r²SCAN gives Os on the Al site (OsAl) in α-aluminium oxide in R-3c (lowest formation energy configuration for each q) (remark: the supercell may bias an open shell's anisotropy; not checked against measurements) a slope of the formation energy with tensile biaxial strain in the (001) plane (charge +1, Fermi level at the valence band top) of -107 meV/%, a slope of the formation energy with tensile strain under uniaxial stress along [100] (charge +1, Fermi level at the valence band top, minimum over orientations) of -47 meV/% and a slope of the formation energy with tensile strain under uniaxial stress along [100] (charge +1, Fermi level at the valence band top, maximum over orientations) of -20 meV/%.
HSE06 predicts that the B-La pair (BSi–LaHf) in hafnium(IV) silicate in I41/amd (lowest formation energy configuration for each q) (remark: the supercell may bias an open shell's anisotropy; not checked against measurements) has a slope of the formation energy with tensile biaxial strain in the (001) plane (charge -1, Fermi level at the valence band top) of -191 meV/%, a slope of the formation energy with tensile strain under uniaxial stress along [100] (charge -1, Fermi level at the valence band top, minimum over orientations) of -95 meV/% and a slope of the formation energy with tensile strain under uniaxial stress along [100] (charge -1, Fermi level at the valence band top, maximum over orientations) of -87 meV/%.
HSEsol gives the Li-Li pair (LiMg–LiMg) in magnesium monoxide (lowest formation energy configuration for each q) (remark: the supercell may bias an open shell's anisotropy; not checked against measurements) a slope of the formation energy with tensile biaxial strain in the (001) plane (charge 0, minimum over orientations) of -37 meV/%, a slope of the formation energy with tensile biaxial strain in the (001) plane (charge 0, maximum over orientations) of 3 meV/%, a slope of the formation energy with tensile strain under uniaxial stress along [110] (charge 0, minimum over orientations) of -73 meV/% and a slope of the formation energy with tensile strain under uniaxial stress along [110] (charge 0, maximum over orientations) of 38 meV/%.
DD-r²SCAN gives P on Si's site next to Ti on Si's site in beta-Si3N4 in P63/m (in its lowest form at each charge) (remark: the supercell may bias an open shell's anisotropy; not checked against measurements) a slope of the formation energy with tensile biaxial strain in the (001) plane (charge -2, Fermi level at the valence band top) of -364 meV/%, a slope of the formation energy with tensile strain under uniaxial stress along [100] (charge -2, Fermi level at the valence band top, minimum over orientations) of -207 meV/% and a slope of the formation energy with tensile strain under uniaxial stress along [100] (charge -2, Fermi level at the valence band top, maximum over orientations) of -54 meV/%.
DD-r²SCAN predicts that the Zn-vacancy pair (ZnSn–VO) in rutile tin(IV) oxide in P42/mnm (lowest formation energy configuration for each q) (remark: the supercell may bias an open shell's anisotropy; not checked against measurements) has a slope of the formation energy with tensile biaxial strain in the (001) plane (charge +1, Fermi level at the valence band top) of -33 meV/%, a slope of the formation energy with tensile strain under uniaxial stress along [100] (charge +1, Fermi level at the valence band top, minimum over orientations) of -10 meV/% and a slope of the formation energy with tensile strain under uniaxial stress along [100] (charge +1, Fermi level at the valence band top, maximum over orientations) of -4 meV/%.
HSEsol gives the Nb-Sc pair (NbHf–ScHf) in monoclinic hafnium dioxide (lowest formation energy configuration for each q) (remark: the supercell may bias an open shell's anisotropy; not checked against measurements) a slope of the formation energy with tensile biaxial strain in the (001) plane (charge +1, Fermi level at the valence band top) of 70 meV/% and a slope of the formation energy with tensile strain under uniaxial stress along [100] (charge +1, Fermi level at the valence band top) of 28 meV/%.
r²SCAN predicts that the Ta-O pair (Ta(Hf)–O(i)) in hafnium zirconate in Pc (ordered alloy, lowest-energy configuration for each charge state) (remark: the supercell may bias an open shell's anisotropy; not checked against measurements) has a slope of the formation energy with tensile biaxial strain in the (001) plane (charge -2, Fermi level at the valence band top) of 26 meV/% and a slope of the formation energy with tensile strain under uniaxial stress along [100] (charge -2, Fermi level at the valence band top) of 25 meV/%.
HSE06 gives the Ta-vacancy pair (TaZr–VO) in baddeleyite (zirconium oxide) (lowest formation energy configuration for each q) (remark: the supercell may bias an open shell's anisotropy; not checked against measurements) a slope of the formation energy with tensile biaxial strain in the (001) plane (charge 0) of 49 meV/% and a slope of the formation energy with tensile strain under uniaxial stress along [100] (charge 0) of 19 meV/%.